First-principles data

When bis(ethylcyclopentadienyl)ruthenium adsorbed on a full inhibitor layer of butylphosphonic acid (bound by BuPO3H2 → PC4H10O3* + ½ H2; 5.4 per nm²) on clean W(110) (cell footprint 1.48 nm²) is calculated with transition-state theory on r2SCAN+rVV10 (remark: not checked against measurements; with estimated vibrations), the log10 k<sub>des</sub> (k<sub>des</sub> in s⁻¹) for desorption of the intact molecule at 150 °C is 12.5.
We ran ωB97M-V/SMD//B3LYP-D4 with 12 explicit outer waters and a learned potential's vibrations on the aqueous conversion of [Ce(C3H3O4)(OH)(H2O)6]²⁺ (dodecahedral, singlet, ligand bound by 1 carboxyl O, protonated at carboxyl O) to [Ce(C3H3O4)(OH)(H2O)7]²⁺ (tricapped trigonal prismatic, singlet, ligand bound by 1 carboxyl O, protonated at carboxyl O) (balanced by liquid water; ligand, in any protonation state: malonate) (remark: not checked against measurements; unsure by about 10 kJ/mol) and found that its change in standard Gibbs free energy at 25 °C is 24.0 kJ/mol.
We ran transition-state theory on ωB97M-V//r2SCAN+rVV10 on bis(cyclopentadienyl)dihydridomolybdenum adsorbed on a full inhibitor layer of acetic acid (bound by AcOH + OH* → C2H3O2* + H2O; 5.4 per nm²) on amorphous Al<sub>2</sub>O<sub>3</sub> film surface with an areal OH density of 7.2/nm² (cell footprint 1.11 nm²) (remark: not checked against measurements; one patch of a glass that a learned potential made; the reference layer relaxed to a lower form; the slab has a lower form; with estimated vibrations) and found that its activation energy of non-dissociative desorption at 250 °C (Arrhenius) is 0.63 eV, its log10 k<sub>des</sub> (k<sub>des</sub> in s⁻¹) for desorption of the intact molecule at 150 °C is 9.5, its log10 k<sub>des</sub> (k<sub>des</sub> in s⁻¹) for desorption of the intact molecule at 250 °C is 11.0 and its log10 k<sub>des</sub> (k<sub>des</sub> in s⁻¹) for desorption of the intact molecule at 350 °C is 12.0.
We ran r2SCAN on the Sn<sub>Ge</sub> defect in zinc-blende SiGe (space group No. 216) (ordered alloy phase, net charge 0) (remark: such values missed their lab check; metastable, as the same atoms form a lower defect; one k-point can split like atoms by about 0.3 eV; the frozen core may make Si's shifts 10 to 20% too large) and found that its Si 2p core-electron binding energy shift ΔCEBE referenced to defect-free bulk (initial-state model, mean of 4 atoms at a distance of 2.5 Å from the defect centre) is -0.16 eV and its Si 2p core-electron binding energy shift ΔCEBE referenced to defect-free bulk (initial-state model, mean of 4 atoms at a distance of 4.6 Å from the defect centre) is 0.02 eV.
When a Ga atom (in C4H10Ga; bonded to 2 C, and to 2 O of the surface) of reacted GaEt3 (split into C4H10Ga (on O) and C2H5 (on Ga)) on bare non-crystalline InGaZnO<sub>4</sub> (adsorbed at an areal density of 0.86/nm²) is calculated with r2SCAN on r2SCAN+rVV10 geometries (remark: one small patch, and a learned potential made the glass; other products may be lower), the atoms-in-molecules (AIM) charge on Ga in the ground state is 1.45 e, the final-state Bader charge of Ga, including the core-hole charge is 1.74 e and the increase in the adsorbate's Bader electron population with the core hole (an overestimate of the charge transfer) is 0.30.
We ran r2SCAN+rVV10 on the etch step *MoI + *I → MoI2(g) (the Mo is an adatom, and takes I from the terrace) on Mo(110) with 3.6 I per nm² on its terrace (1.12 nm² cell) (remark: other bonds change too) and found that its Mo-I separation at the saddle point (bond formed in the reaction) is 2.80 Å, its Mo-I distance at the transition state, a bond that the reaction breaks, shorter of two is 3.01 Å, its Mo-I interatomic distance at the saddle point, longer of two bonds the reaction breaks is 3.48 Å and its lower bound on the magnitude of the transition-state imaginary frequency is 16 cm⁻¹.
When the Ni<sub>i</sub> defect in aluminium nitride is calculated with r2SCAN with HSE06 band edges (remark: a lower state may be missing; less sure for a partly filled d or f shell; the host's gap may be too narrow), the (+/0) defect level above the top of the valence band is 2.71 eV and the (+/0) defect level below the bottom of the conduction band is 2.89 eV.
We ran ωB97M-V//ωB97X-D3(BJ) on the gas-phase dissociation SiH3(OMe)⁺ → SiH3⁺ + OCH3 (remark: not checked against measurements) and found that its dissociation energy D_0 is 2.57 eV.
When CFCOH adsorbed on the Ru(0001) surface is calculated with rev-vdW-DF2, the ΔZPE of adsorption is 0.07 eV, the net QTAIM charge on the adsorbate is -0.50 e, the adsorption-induced work function shift Δφ for a surface area of 1.02 nm² per adsorbate is 0.08 eV and the ω<sub>max</sub> of the adsorbate (harmonic) is 3574 cm⁻¹.
We ran optB86b-vdW on parallel bilayer HfS<sub>2</sub> with AbC BcA stacking (stacking order: bottom → top, anions: uppercase) (remark: not checked against measurements; sensitive to the choice of valence shells) and found that its bilayer energy minus that of the AbC AbC stacking sequence is 24.93 meV per unit cell and its spacing of the atomic planes bounding the van der Waals gap is 3.101 Å.
We ran harmonic transition-state theory on optB88-vdW//rev-vdW-DF2 on HCOOH(a) → CHOH(a) + O(a) on the Ir(211) facet (remark: the same calculation in rev-vdW-DF2 missed its lab check on barriers) and found that its 200 °C forward rate constant, log10(k/s⁻¹) is 5.0, its 300 °C forward rate constant, log10(k/s⁻¹) is 6.2, its 400 °C forward rate constant, log10(k/s⁻¹) is 7.0, its 300 °C reverse rate constant per site at unit coverages, log10(k/s⁻¹) is 1.5 and its log10 of the reaction probability per gas-surface collision at 300 °C is -0.8.
We ran r2SCAN+rVV10 on the band of the symmetric Si-H stretch of SiH2 bonded to Si (one mode per cell) at the reacting site after the step Si2H6(g) → Si2H5* + H* (at the two atoms of one dimer (bare Si and bare Si)) on clean, 2×1-reconstructed (001) face of silicon (cell covering 2.4 square nanometres) (remark: not checked against measurements; this method's intensities are noisy on Si and Ge, and weak ones by twofold or more; the product may have lower forms) and found that its infrared intensity I<sub>⊥</sub> (per cell, field perpendicular to the surface plane) is 3.6 km/mol.
We ran LAK on r2SCAN geometries on an In atom (neighbours O at 2.10, 2.16, 2.17 and 2.36 Å; H at 1.85 Å; nearest metal Zn at 2.96 Å; 1.85 Å from the defect) at an O vacancy holding one H (charge -1; as H on metal; the missing O was bonded to 3 In and 1 Zn; nearest metals In at 1.7 Å, In at 2.0 Å, In at 2.3 Å, In at 3.5 Å and In at 3.9 Å) in a-InGaZnO (In:Ga:Zn = 10:1:1) (remark: such values missed their lab check, which had only other elements; a learned potential made the glass; it may ionize in a larger cell; metals trap two of the electrons, and in HSE06 such forms are almost never as stable as charge +1) and found that its ¹¹⁵In nuclear quadrupole coupling constant (C_Q) is -136 MHz and its EFG asymmetry parameter η is 0.65.
We ran r2SCAN+rVV10 on the 180° domain wall on (31-40) in wurtzite LiI (an IDB* with a kink every 3½ cells, whose step moves those kinks, at +3% biaxial strain across the polar axis) and found that its average bond length of Li in the domain interior is 2.785 Å, its mean bond length of Li at the wall is 2.788 Å and its average Li bond length in the activated state for wall propagation is 2.801 Å.
When a surface O atom (bonded to Si, and to Si of the adsorbate; 0.1 Å above the adsorbate-free surface's top heavy atom) beside the adsorbed product of the step O-SiH(NMe2)2* → O-SiH(NMeCH2)* + HNMe2 (earlier: SiH(NMe2)3 binds at O-H and loses NMe2 as HNMe2) on (101) surface of α-cristobalite SiO<sub>2</sub> with a single-silanol density of 4.9 nm⁻² (adsorbed at an areal density of 0.61/nm²) is calculated with r2SCAN+rVV10 (remark: the product may have lower forms), the bonded O–Si distance is 1.61 Å and the distance from surface O to the bonded Si atom of the adsorbate is 1.60 Å.
We ran HSE06-D3(BJ)//r2SCAN+rVV10 on the reaction Al* + 3 F* + 2 PMe3(g) → AlF3(PMe3)2(g) at the added Al atom (originally bonded to 5 F) on α-AlF<sub>3</sub>(01-12) carrying one AlF<sub>3</sub> adspecies (simulation cell with a 1.92 nm² cross-section parallel to the surface) (remark: not checked against measurements) and found that its overall reaction energy per atom removed is 0.89 eV.